Within HISS, the vacancy–H complex (Va_{Si}–H_{i}) in low quartz (silicon dioxide) (magnetic moment 1 μB in charge state 0 and 0 μB in charge state -1, metastable configuration in charge states 0 and -1) (remark: such values missed their lab check) is found to have a relaxation energy in charge state 0, from the equilibrium geometry of charge state -1 of 1.70 eV, a Huang–Rhys factor on the q = 0 potential energy surface, starting from the q = -1 structure of 44, an accepting-mode phonon energy ħΩ for charge state 0, along the 0/-1 configuration coordinate of 33 meV, a relaxation energy in charge state -1, from the equilibrium geometry of charge state 0 of 1.65 eV, a Huang–Rhys factor on the q = -1 potential energy surface, starting from the q = 0 structure of 37 and an accepting-mode phonon energy ħΩ for charge state -1, along the 0/-1 configuration coordinate of 38 meV. Within DFT (r2SCAN), an Os substitutional on Sn in rutile stannic oxide (overall spin moment 3 μB when the defect charge is +1, 2 μB when it is 0) (remark: such values missed their lab check) is found to have a relaxation energy in charge state +1, from the equilibrium geometry of charge state 0 of 0.63 eV, a Huang–Rhys factor on the q = +1 potential energy surface, starting from the q = 0 structure of 13, an accepting-mode phonon energy ħΩ for charge state +1, along the +1/0 configuration coordinate of 38 meV, a relaxation energy in charge state 0, from the equilibrium geometry of charge state +1 of 0.62 eV, a Huang–Rhys factor on the q = 0 potential energy surface, starting from the q = +1 structure of 13 and an accepting-mode phonon energy ħΩ for charge state 0, along the +1/0 configuration coordinate of 38 meV. Within HISS, a Sr substitutional on Hf in o-hafnia (Pca21, no. 29) (overall spin moment 0 μB when the defect charge is 0, 1 μB when it is -1) (remark: a lower electronic state was found; one charge is never the lowest (negative U); such values missed their lab check) is found to have a relaxation energy in charge state 0, from the equilibrium geometry of charge state -1 of 2.90 eV, a Huang–Rhys factor on the q = 0 potential energy surface, starting from the q = -1 structure of 77, an accepting-mode phonon energy ħΩ for charge state 0, along the 0/-1 configuration coordinate of 35 meV and an accepting-mode phonon energy ħΩ for charge state -1, along the 0/-1 configuration coordinate of 24 meV. Within DFT (r2SCAN), N on O's site next to a vacancy of O in beta-Ga2O3 (C2/m) (on the O site with 4 Ga neighbours at a mean 2.01 Å and the O site with 3 Ga neighbours at a mean 1.87 Å, net spin 1 μB at charge 0 and 0 μB at charge -1, in a metastable form at charge 0) (remark: one charge is never the lowest (negative U); such values missed their lab check) is found to have a relaxation energy in charge state 0, from the equilibrium geometry of charge state -1 of 1.03 eV, a Huang–Rhys factor on the q = 0 potential energy surface, starting from the q = -1 structure of 34, an accepting-mode phonon energy ħΩ for charge state 0, along the 0/-1 configuration coordinate of 24 meV, a relaxation energy in charge state -1, from the equilibrium geometry of charge state 0 of 1.26 eV, a Huang–Rhys factor on the q = -1 potential energy surface, starting from the q = 0 structure of 35 and an accepting-mode phonon energy ħΩ for charge state -1, along the 0/-1 configuration coordinate of 31 meV. A S-on-Zn antisite defect in zincblende zinc sulphide (F-43m, no. 216) (overall spin moment 0 μB when the defect charge is 0, 1 μB when it is -1) was studied in hybrid DFT (HSE06) (remark: such values missed their lab check), where its relaxation energy in charge state 0, from the equilibrium geometry of charge state -1 equals 0.96 eV and its relaxation energy in charge state -1, from the equilibrium geometry of charge state 0 equals 1.24 eV. Within DFT (r2SCAN), a Ta substitutional on Al in sapphire (aluminum oxide) (overall spin moment 0 μB when the defect charge is +2, 1 μB when it is +1) (remark: such values missed their lab check) is found to have a relaxation energy in charge state +2, from the equilibrium geometry of charge state +1 of 1.19 eV, a Huang–Rhys factor on the q = +2 potential energy surface, starting from the q = +1 structure of 15, an accepting-mode phonon energy ħΩ for charge state +2, along the +2/+1 configuration coordinate of 68 meV, a relaxation energy in charge state +1, from the equilibrium geometry of charge state +2 of 1.20 eV, a Huang–Rhys factor on the q = +1 potential energy surface, starting from the q = +2 structure of 16 and an accepting-mode phonon energy ħΩ for charge state +1, along the +2/+1 configuration coordinate of 67 meV. Within HISS, the Ga–Fe complex (Ga_{Si}–Fe_{i}) in silicon-I (overall spin moment 4 μB when the defect charge is +1, 3 μB when it is 0) (remark: such values missed their lab check) is found to have a relaxation energy in charge state +1, from the equilibrium geometry of charge state 0 of 0.08 eV, a Huang–Rhys factor on the q = +1 potential energy surface, starting from the q = 0 structure of 4.2, an accepting-mode phonon energy ħΩ for charge state +1, along the +1/0 configuration coordinate of 20 meV, a relaxation energy in charge state 0, from the equilibrium geometry of charge state +1 of 0.09 eV, a Huang–Rhys factor on the q = 0 potential energy surface, starting from the q = +1 structure of 4.3 and an accepting-mode phonon energy ħΩ for charge state 0, along the +1/0 configuration coordinate of 22 meV. A C interstitial in diamond (carbon) (overall spin moment 1 μB when the defect charge is +1, 0 μB when it is 0) was studied in DD-r2SCAN (remark: a lower electronic state was found; the spin is unsure; may be a broken-symmetry spin state; such values missed their lab check), where its relaxation energy in charge state +1, from the equilibrium geometry of charge state 0 equals 0.23 eV, its Huang–Rhys factor on the q = +1 potential energy surface, starting from the q = 0 structure equals 2.8, its accepting-mode phonon energy ħΩ for charge state +1, along the +1/0 configuration coordinate equals 83 meV, its relaxation energy in charge state 0, from the equilibrium geometry of charge state +1 equals 0.18 eV, its Huang–Rhys factor on the q = 0 potential energy surface, starting from the q = +1 structure equals 2.4 and its accepting-mode phonon energy ħΩ for charge state 0, along the +1/0 configuration coordinate equals 75 meV. A Zr substitutional on Cd in zincblende cadmium telluride (F-43m, no. 216) (overall spin moment 0 μB when the defect charge is +2, 1 μB when it is +1) was studied in HISS (remark: such values missed their lab check), where its relaxation energy in charge state +2, from the equilibrium geometry of charge state +1 equals 0.29 eV, its Huang–Rhys factor on the q = +2 potential energy surface, starting from the q = +1 structure equals 20, its accepting-mode phonon energy ħΩ for charge state +2, along the +2/+1 configuration coordinate equals 14 meV, its relaxation energy in charge state +1, from the equilibrium geometry of charge state +2 equals 0.30 eV, its Huang–Rhys factor on the q = +1 potential energy surface, starting from the q = +2 structure equals 20 and its accepting-mode phonon energy ħΩ for charge state +1, along the +2/+1 configuration coordinate equals 15 meV. Within DFT (r2SCAN), an Al interstitial in w-aluminum nitride (net spin moment: 1 μB for charge 0, 0 μB for charge -1, metastable defect configuration for charge 0) (remark: such values missed their lab check) is found to have a relaxation energy in charge state 0, from the equilibrium geometry of charge state -1 of 0.99 eV, a Huang–Rhys factor on the q = 0 potential energy surface, starting from the q = -1 structure of 33, an accepting-mode phonon energy ħΩ for charge state 0, along the 0/-1 configuration coordinate of 25 meV, a relaxation energy in charge state -1, from the equilibrium geometry of charge state 0 of 0.89 eV, a Huang–Rhys factor on the q = -1 potential energy surface, starting from the q = 0 structure of 28 and an accepting-mode phonon energy ħΩ for charge state -1, along the 0/-1 configuration coordinate of 26 meV. A N substitutional on O in monoclinic zirconium dioxide (at the O site with 4 Zr neighbors (average distance 2.21 Å), spin moment 1 μB in the 0 charge state and 0 μB in the -1 charge state, with the 0 charge state in a metastable structure) was studied in HISS (remark: one charge is never the lowest (negative U); such values missed their lab check), where its relaxation energy in charge state 0, from the equilibrium geometry of charge state -1 equals 1.24 eV, its Huang–Rhys factor on the q = 0 potential energy surface, starting from the q = -1 structure equals 31, its accepting-mode phonon energy ħΩ for charge state 0, along the 0/-1 configuration coordinate equals 35 meV, its relaxation energy in charge state -1, from the equilibrium geometry of charge state 0 equals 1.38 eV, its Huang–Rhys factor on the q = -1 potential energy surface, starting from the q = 0 structure equals 30 and its accepting-mode phonon energy ħΩ for charge state -1, along the 0/-1 configuration coordinate equals 42 meV. Au on Ge's site in zinc-blende GeSi (F-43m) was studied in DD-RSH-CAM (remark: unreliable, as a larger cell changes the relaxation energy greatly), where its reorganisation energy λ for electron capture by a centre of charge 0 equals 0.18 eV. A Ta substitutional on Hf in HZO (Pc, no. 7) (overall spin moment 0 μB when the defect charge is +1, 1 μB when it is 0) was studied in DFT (r2SCAN) (remark: from an extrapolated curve; such values missed their lab check), where its relaxation energy in charge state 0, from the equilibrium geometry of charge state +1 equals 0.68 eV and its Huang–Rhys factor on the q = 0 potential energy surface, starting from the q = +1 structure equals 13. Within DFT (r2SCAN), a Ge substitutional on Si in sinoite (disilicon dinitride oxide) (overall spin moment 1 μB when the defect charge is -1, 0 μB when it is -2) (remark: one charge is never the lowest (negative U); it has rearranged away from the named sites; the same atoms are lower as another defect; such values missed their lab check) is found to have a relaxation energy in charge state -1, from the equilibrium geometry of charge state -2 of 2.19 eV and a relaxation energy in charge state -2, from the equilibrium geometry of charge state -1 of 1.93 eV. Within DFT (r2SCAN), a N substitutional on O in magnesia (Fm-3m, no. 225) (overall spin moment 0 μB when the defect charge is +3, 1 μB when it is +2) (remark: it has rearranged away from the named sites; the spin is unsure; one charge is never the lowest (negative U); one charge would lose its carrier to a band; from an extrapolated curve; such values missed their lab check) is found to have a relaxation energy in charge state +3, from the equilibrium geometry of charge state +2 of 1.44 eV. An As substitutional on O in wurtzite zinc(II) oxide (net spin moment: 1 μB for charge +2, 2 μB for charge +1, metastable defect configuration for charge +2) was studied in HISS (remark: one charge is never the lowest (negative U); a lower electronic state was found; such values missed their lab check), where its relaxation energy in charge state +2, from the equilibrium geometry of charge state +1 equals 0.65 eV, its Huang–Rhys factor on the q = +2 potential energy surface, starting from the q = +1 structure equals 25, its accepting-mode phonon energy ħΩ for charge state +2, along the +2/+1 configuration coordinate equals 20 meV, its relaxation energy in charge state +1, from the equilibrium geometry of charge state +2 equals 0.77 eV, its Huang–Rhys factor on the q = +1 potential energy surface, starting from the q = +2 structure equals 27 and its accepting-mode phonon energy ħΩ for charge state +1, along the +2/+1 configuration coordinate equals 24 meV. A vacancy of Ge in α-quartz GeO2 (P3121) (net spin 0 μB at charge 0 and 1 μB at charge -1, in a metastable form at charge -1) was studied in hybrid DFT (HSE06) (remark: one charge is never the lowest (negative U); from an extrapolated curve; such values missed their lab check), where its relaxation energy in charge state -1, from the equilibrium geometry of charge state 0 equals 1.73 eV and its Huang–Rhys factor on the q = -1 potential energy surface, starting from the q = 0 structure equals 87. C on N's site in wurtzite InN (P63mc) was studied in hybrid DFT (HSE06) (remark: an unsure finite-size correction; unreliable, as a larger cell changes the relaxation energy greatly; this method missed its lab check on levels), where its dFC (hole capture, initial charge state -1) equals 0.30 eV. Sn on Ga's site next to a vacancy of In in InGaZnO4 (P2/m) (with its cations ordered, on the In site with 6 O neighbours at a mean 2.19 Å, net spin 2 μB at charge 0 and 1 μB at charge -1) was studied in DD-r2SCAN (remark: one charge is never the lowest (negative U); the same atoms are lower as another defect; such values missed their lab check), where its relaxation energy in charge state 0, from the equilibrium geometry of charge state -1 equals 1.17 eV, its Huang–Rhys factor on the q = 0 potential energy surface, starting from the q = -1 structure equals 37, its accepting-mode phonon energy ħΩ for charge state 0, along the 0/-1 configuration coordinate equals 27 meV, its relaxation energy in charge state -1, from the equilibrium geometry of charge state 0 equals 1.29 eV, its Huang–Rhys factor on the q = -1 potential energy surface, starting from the q = 0 structure equals 36 and its accepting-mode phonon energy ħΩ for charge state -1, along the 0/-1 configuration coordinate equals 32 meV. Mg on Si's site next to Mg on Si's site in 4H-SiC (P63mc) (on the hexagonal site of Si and the quasi-cubic site of Si, net spin 3 μB at charge -1 and 2 μB at charge -2, in a metastable form at charge -2) was studied in DFT (r2SCAN) (remark: the spin is unsure; the pair isn't bound at some charges; such values missed their lab check), where its relaxation energy in charge state -1, from the equilibrium geometry of charge state -2 equals 0.18 eV, its Huang–Rhys factor on the q = -1 potential energy surface, starting from the q = -2 structure equals 2.5, its accepting-mode phonon energy ħΩ for charge state -1, along the -1/-2 configuration coordinate equals 50 meV, its relaxation energy in charge state -2, from the equilibrium geometry of charge state -1 equals 0.24 eV, its Huang–Rhys factor on the q = -2 potential energy surface, starting from the q = -1 structure equals 3.5 and its accepting-mode phonon energy ħΩ for charge state -2, along the -1/-2 configuration coordinate equals 54 meV. The Mn–Sn complex (Mn_{Ga}–Sn_{Ga}) in wurtzite gallium(III) nitride (overall spin moment 3 μB when the defect charge is +2, 4 μB when it is +1) was studied in hybrid DFT (HSE06) (remark: the pair isn't bound at some charges; such values missed their lab check), where its relaxation energy in charge state +2, from the equilibrium geometry of charge state +1 equals 0.59 eV, its Huang–Rhys factor on the q = +2 potential energy surface, starting from the q = +1 structure equals 12, its accepting-mode phonon energy ħΩ for charge state +2, along the +2/+1 configuration coordinate equals 44 meV, its relaxation energy in charge state +1, from the equilibrium geometry of charge state +2 equals 0.71 eV, its Huang–Rhys factor on the q = +1 potential energy surface, starting from the q = +2 structure equals 14 and its accepting-mode phonon energy ħΩ for charge state +1, along the +2/+1 configuration coordinate equals 47 meV. An interstitial Mo atom in cubic gallium(III) arsenide (overall spin moment 1 μB when the defect charge is +1, 0 μB when it is 0) was studied in DD-r2SCAN (remark: such values missed their lab check), where its relaxation energy in charge state +1, from the equilibrium geometry of charge state 0 equals 0.17 eV, its Huang–Rhys factor on the q = +1 potential energy surface, starting from the q = 0 structure equals 12, its accepting-mode phonon energy ħΩ for charge state +1, along the +1/0 configuration coordinate equals 14 meV, its relaxation energy in charge state 0, from the equilibrium geometry of charge state +1 equals 0.17 eV, its Huang–Rhys factor on the q = 0 potential energy surface, starting from the q = +1 structure equals 11 and its accepting-mode phonon energy ħΩ for charge state 0, along the +1/0 configuration coordinate equals 15 meV. A Fe substitutional on B in c-boron nitride (overall spin moment 5 μB when the defect charge is 0, 4 μB when it is -1) was studied in HISS (remark: such values missed their lab check), where its relaxation energy in charge state 0, from the equilibrium geometry of charge state -1 equals 0.42 eV, its Huang–Rhys factor on the q = 0 potential energy surface, starting from the q = -1 structure equals 3.1, its accepting-mode phonon energy ħΩ for charge state 0, along the 0/-1 configuration coordinate equals 128 meV, its relaxation energy in charge state -1, from the equilibrium geometry of charge state 0 equals 0.43 eV, its Huang–Rhys factor on the q = -1 potential energy surface, starting from the q = 0 structure equals 3.1 and its accepting-mode phonon energy ħΩ for charge state -1, along the 0/-1 configuration coordinate equals 130 meV. Within DD-r2SCAN, a Ni substitutional on Hf in hafnon (hafnium orthosilicate) (overall spin moment 2 μB when the defect charge is -2, 1 μB when it is -3) (remark: such values missed their lab check) is found to have a relaxation energy in charge state -2, from the equilibrium geometry of charge state -3 of 1.07 eV, a Huang–Rhys factor on the q = -2 potential energy surface, starting from the q = -3 structure of 24, an accepting-mode phonon energy ħΩ for charge state -2, along the -2/-3 configuration coordinate of 37 meV, a relaxation energy in charge state -3, from the equilibrium geometry of charge state -2 of 1.18 eV, a Huang–Rhys factor on the q = -3 potential energy surface, starting from the q = -2 structure of 35 and an accepting-mode phonon energy ħΩ for charge state -3, along the -2/-3 configuration coordinate of 28 meV.